LaLuS<sub>2</sub> [R3m]; PET-OMat-S (machine-learned potential); bulk modulus B<sub>0</sub> 83 GPa
Sr4HfPbO8 [P2/m]; HISS+SOC; theoretical bandgap 4.32 eV
Sr2Ag2S2Se [C2/m]; r²SCAN; average bond length from Sr to its 9 closest atoms 3.205 Å
Sr2PtI [P21/m]; r²SCAN; E<sub>form</sub> -1.30 eV/atom
K<sub>2</sub>CdF<sub>6</sub> [Fm-3m], constrained to the Rb<sub>2</sub>CdF<sub>6</sub> lattice; HSE06 (remark: doubtful: a missing or small moment may come from starting with too little spin, or none); theoretical bandgap 0.00 eV
ordered Mg<sub>0.25</sub>Cd<sub>0.75</sub>S [P3m1], uniaxial strain ε = -1.5% along [0001]; PBEsol; strain energy 1.043 meV per atom; σ (uniaxial, tension positive) -0.906 GPa
BaBi<sub>2</sub>Al<sub>2</sub>O<sub>7</sub> [R32], under biaxial strain of -1.5% in the (0001) plane; LDA; theoretical bandgap 3.40 eV
Cd<sub>2</sub>Mg<sub>3</sub>ZnS<sub>6</sub> [Cm]; PBEsol; conduction-band effective mass 0.19 mₑ
TiRuRhAl [P4mm]; OFR2; average volume per atom 13.8 Å³/atom
Bi<sub>4</sub>Sb<sub>2</sub>S<sub>3</sub> [P-3m1]; rVV10; theoretical lowest direct bandgap 0.570 eV
CaCu<sub>2</sub>SiSe<sub>4</sub> [I-42m]; HISS; theoretical bandgap 2.87 eV
K<sub>3</sub>AuSeS [R3c]; PBEsol; average volume per atom 32.5 Å³/atom
Ge<sub>2</sub>SiC [P-4m2], uniaxial strain ε = +0.75% along [110]; r²SCAN; average transverse strain -0.174 %
MgBeZn<sub>2</sub>Se<sub>4</sub> [P3m1]; SevenNet-0 (machine-learned potential) (remark: without LO-TO splitting); ω<sub>max</sub>(Γ) 490 1/cm
In<sub>3</sub>Bi<sub>2</sub> [P-3m1], constrained to the In<sub>3</sub>Sb<sub>2</sub> lattice; HSE06 (remark: without LO-TO splitting); ω<sub>max</sub>(Γ) 112 1/cm
ScAlPAs [P-4m2]; LDA; theoretical bandgap 0.72 eV
PtGaSi [P4/nmm]; SevenNet-0 (machine-learned potential) (remark: doubtful: it relaxed to a cell whose proportions differ from the given one's by over 8%; without LO-TO splitting); ω<sub>max</sub>(Γ) 311 1/cm
Ta<sub>7</sub>In [Fm-3m]; WC (remark: doubtful: it includes the strain energy of another functional's geometry); E<sub>form</sub> 0.19 eV/atom
ordered CuIn<sub>0.5</sub>Ga<sub>0.5</sub>Se<sub>2</sub> [I-4], uniaxial strain ε = +1% along [110]; r²SCAN; lattice parameter c 11.33 Å; mass density 5.600 g cm⁻³; mean nearest-neighbour (NN) spacing 2.443 Å; shortest bond length from Ga to its first coordination sphere 2.441 Å; longest Ga bond length in the first coordination shell 2.445 Å; average transverse strain -0.307 %
HfAu4Zn [P-1]; PBEsol; D(E) averaged from about 0.4 eV below to about 0.4 eV above E<sub>F</sub> 0.307 states/eV per atom
RuSi [F-43m]; r²SCAN; E<sub>form</sub> 0.26 eV/atom [observed: RuSi (phase not stated): formation enthalpy = -84.5 kJ/mol (298 K)]
TiV2WN4 [P3m1], on the lattice of TiTa2WN4; rev-vdW-DF2; D(E) averaged from about 0.2 eV below to about 0.2 eV above E<sub>F</sub> 0.341 states/eV per atom
PtPbAsO<sub>6</sub> [P312]; MACE-MPA-0 (machine-learned potential); C<sub>44</sub> 31.17 GPa; isotropic Poisson ratio (VRH) 0.259; aggregate compressional wave velocity V<sub>P</sub> 4.112 km/s; transverse wave speed c<sub>T</sub> in a polycrystalline solid 2.345 km/s; θ<sub>D</sub> from the mean sound velocity 322.9 K
PbCd3SeS3 [Cm]; PBEsol; transverse wave speed c<sub>T</sub> in a polycrystalline solid 1.281 km/s; θ<sub>D</sub> from the mean sound velocity 143.1 K